DFT results

With r2SCAN, from the optical spectrum, we obtain for Sc2MgGa2 [P4/mbm] a ħω_p (Drude) of 3.49 eV.